According to DFT (r2SCAN), SrPtZn (Pnma) has an ε1 at 633 nm of 2.2 and an Im(ε) at 633 nm of 19. According to DFT (r2SCAN), Nb2W4Si5 (Ibam) has an ε1 at 633 nm of 4.5 and an Im(ε) at 633 nm of 20. According to r2SCAN+rVV10, Sc5SbTe5 (C2/m) has an ε1 at 633 nm of 9.0 and an Im(ε) at 633 nm of 7.1. According to DFT (r2SCAN), Ba3CaCu (Pm-3m) has an ε1 at 633 nm of -8.0 and an Im(ε) at 633 nm of 6.1. At the DFT (r2SCAN) level, MnPd3 (I4/mmm) shows an ε1 at 633 nm of -0.86 and an Im(ε) at 633 nm of 26. According to DFT (r2SCAN), Y3Zn2Al (P-3m1) has an ε1 at 633 nm of 3.8 and an Im(ε) at 633 nm of 22. According to r2SCAN+rVV10, Pd4SnTe5 (C2/m) has an ε1 at 633 nm of -5.0 and an Im(ε) at 633 nm of 21. At the DFT (r2SCAN) level, ordered Hf0.25Ti0.75 (Pmmn) shows an ε1 at 633 nm of 1.9 and an Im(ε) at 633 nm of 30. According to DFT (r2SCAN), Sr3MgAl8 (R3m) has an ε1 at 633 nm of -9.1 and an Im(ε) at 633 nm of 19. At the DFT (r2SCAN) level, Ta6Al7 (R-3m) shows an ε1 at 633 nm of 1.5 and an Im(ε) at 633 nm of 26. At the DFT (r2SCAN) level, YMgRu (P2_1/c) shows an ε1 at 633 nm of -1.4 and an Im(ε) at 633 nm of 24. At the DFT (r2SCAN) level, AgGa (Pmmn) shows an ε1 at 633 nm of -26 and an Im(ε) at 633 nm of 21. At the DFT (r2SCAN) level, Sc3Zn9Al2 (Immm) shows an ε1 at 633 nm of -3.2 and an Im(ε) at 633 nm of 20. According to DFT (r2SCAN), TiIrPtZn (I-4m2) has an ε1 at 633 nm of 17 and an Im(ε) at 633 nm of 27. At the DFT (r2SCAN) level, CaLa2MgCo (P4/mmm) shows an ε1 at 633 nm of -4.6 and an Im(ε) at 633 nm of 13. According to DFT (r2SCAN), Ir2MoSi (P4/mmm) has an ε1 at 633 nm of 14 and an Im(ε) at 633 nm of 23.